First-principles data

DFT (PBEsol) gives B1 strontia (+1% uniaxial deformation along [001]) a lowest zone-centre optic mode frequency (negative when imaginary) of 181.1 1/cm and an ε∞ (isotropic average) of 3.883. When unstrained SrO (rock salt, Fm-3m) is measured, the electronic permittivity is 3.3. PBE+U predicts that orthorhombic intermetallic EuNi2Cu3Cd (Pnma, no. 62) has an E_form of -0.1 eV atom⁻¹. DFT (PBE) predicts that monoclinic intermetallic CoAuAl (Pm, no. 6) (at p = 2.5 GPa) has an electronic density of states near the Fermi level (within about 0.4 eV) of 0.880 states/eV per atom, a spin polarization around the Fermi energy of -52.60 % and a largest local spin magnetic moment μ_spin of 1.214 μ_B. r2SCAN meta-GGA predicts that cubic tin(II) sulfide (Fm-3m, no. 225) (cell parameters taken from PbS) has a GH of 28.63 GPa, a Hill-averaged Young's modulus of 69.75 GPa, a C11 of 97.42 GPa, a C12 of 13.12 GPa, a C44 of 22.00 GPa and a VRH Poisson's ratio of 0.218. Experiment gives unstrained SnS (Pnma) a shear modulus of 14.5 GPa (ultrasonic pulse echo), a Young's modulus of 39.6 GPa (ultrasonic pulse echo) and a Poisson's ratio of 0.37 (ultrasonic pulse echo). DFT (PBEsol) predicts that monoclinic SnSi3CGe3 (Cm, no. 8) (+0.5% (100) biaxial strain) has a strain energy Es of 0.588 meV/atom and a mean biaxial stress (tension positive) of 1.027 GPa. GW (G₀W₀@PBE) gives hexagonal ordered K0.5Li0.5Se (P63/mmc, no. 194) a theoretical smallest direct gap of 1.466 eV. DFT (PBEsol) gives tetragonal ordered Sr0.5Ca0.5TiO3 (I-42m, no. 121) (at p = 6 GPa) a theoretical band gap Eg of 2.4 eV. DFT (PBE) gives AlN (F-43m) (+0.8% biaxial strain in the (110) plane) a strain energy Es of 1.809 meV/atom and a mean biaxial stress (tension positive) of 3.495 GPa.